Computed values

At the r2SCAN meta-GGA level, Sr3Ca2Ga2 [C2/m] shows a magnitude of the Ga quadrupole coupling constant of 28.7 MHz and a frequency of the uppermost Ga NQR line of 15.6 MHz. According to r2SCAN with HSE06 band edges, the point defect Mn_Sc in YSc3Se6 [#11] (2e site (0.71, 0.25, 0.98)) has an acceptor level (1-/0) above E_v of 0.54 eV and an acceptor level (1-/0) below E_c of 0.63 eV. At the r2SCAN meta-GGA level, Y2CrMnSi2C [#8] shows a T_Curie of 741 K, a mean-field ordering temperature of 968 K, a Curie-Weiss temperature θ_CW of -441 K and a spin wave (SW) bandwidth W_SW of 307 meV. At the r2SCAN meta-GGA level, Ce2GdPt3Pb3 [Amm2] shows a main component V_zz of the EFG tensor at Gd of 4.45 ×10²¹ V/m², a η_Q(Gd) of 0.51, a magnitude of the Gd quadrupole coupling constant of 137 MHz and a frequency of the uppermost Gd NQR line of 71.2 MHz. At the r2SCAN meta-GGA level, Be2(BO3)F [#167] (600 K) shows an a-axis κ_ph within one 100 nm crystallite of 7.2 W/mK, a grain-interior phonon thermal conductivity parallel to b at 100 nm grain size of 7.2 W/mK and a lattice thermal conductivity along the c axis within a single 100 nm grain of 5.5 W/mK. According to r2SCAN + spin-orbit coupling, FeNiP4 [#10] has a magnetic anisotropy constant K of 0.027 MJ/m³ and a magnetocrystalline anisotropy energy of 0.013 meV per magnetic atom. According to r2SCAN meta-GGA, the 193Ir Mössbauer spectrum of Ni15IrZn4 [P4/mmm] has an iridium quadrupole splitting Δ of -0.45 mm/s, a main component V_zz of the EFG tensor at Ir of -2.90 ×10²¹ V/m² and a η_Q(Ir) of 0.00. At the r2SCAN + spin-orbit coupling level, p-type carriers in Sr2ZnZrS5 [#36] (remark: The undoped crystal's own electrons and holes change the coefficient by 10 μV/K or more up to 10¹⁸ per cm³ at 900 K, and the second set's often at heavier doping and lower temperature too. Those values hang on the gap, and on giving electrons and holes the same relaxation time. r2SCAN usually makes a gap too narrow. HSE06 gives these bands a gap of 1.73 eV) shows a thermoelectric power (TEP) at room temperature with doping of 1e+21 per cubic centimetre of 51 uV/K. According to r2SCAN meta-GGA, Ni2Pd13 [#2] has a main component V_zz of the EFG tensor at Ni of 2.09 ×10²¹ V/m², a η_Q(Ni) of 0.66, a magnitude of the Ni quadrupole coupling constant of 8.17 MHz and a frequency of the uppermost Ni NQR line of 4.38 MHz. According to r2SCAN + spin-orbit coupling, free carriers (electrons) in In4Sb2S9 [#165] (remark: The undoped crystal's own electrons and holes change the coefficient by 10 μV/K or more up to 10¹⁸ per cm³ at 900 K, and the second set's often at heavier doping and lower temperature too. Those values hang on the gap, and on giving electrons and holes the same relaxation time. r2SCAN usually makes a gap too narrow. HSE06 gives these bands a gap of 1.43 eV) has a largest ratio of power factor to scattering time at room temperature of 19 ×10¹⁰ W/(m K² s), a largest ratio of power factor to scattering time at 600 K of 38 ×10¹⁰ W/(m K² s) and a largest ratio of power factor to scattering time at 900 K of 50 ×10¹⁰ W/(m K² s). According to r2SCAN + spin-orbit coupling, GdClF2 [#63] has an orbital magnetic moment of gadolinium with spins along c of 0.014 μ_B and an orbital magnetic moment of gadolinium with spins along the a axis of 0.014 μ_B. According to r2SCAN+U, K2CuZnF6 [P4/mbm] has a μ_Cu of 0.80 μ_B. At the r2SCAN + spin-orbit coupling level, Co2NiAlC [#123] shows a magnetic anisotropy constant K of 0.46 MJ/m³ and a magnetocrystalline anisotropy energy of 0.074 meV per magnetic atom. According to r2SCAN meta-GGA, the 197Au Mössbauer spectrum of V14MoAu [P4/mmm] has a gold quadrupole splitting Δ of 0.22 mm/s, a main component V_zz of the EFG tensor at Au of 1.94 ×10²¹ V/m² and a η_Q(Au) of 0.67. At the r2SCAN meta-GGA level, Hf2Cr3Fe [#12] shows an elastic modulus c22 of 136 GPa. According to r2SCAN + spin-orbit coupling, holes in Ba2Si [Pnma] (remark: The undoped crystal's own electrons and holes change the coefficient by 10 μV/K or more up to 10¹⁸ per cm³ at 300 K, up to 10¹⁹ at 600 K and up to 10²⁰ at 900 K, and the second set's often at heavier doping and lower temperature too. Those values, of which some even have their sign reversed, hang on the gap, and on giving electrons and holes the same relaxation time. r2SCAN usually makes a gap too narrow. HSE06 gives these bands a gap of 0.32 eV) has a largest ratio of power factor to scattering time at room temperature of 9.6 ×10¹⁰ W/(m K² s), a largest ratio of power factor to scattering time at 600 K of 23 ×10¹⁰ W/(m K² s) and a largest ratio of power factor to scattering time at 900 K of 34 ×10¹⁰ W/(m K² s).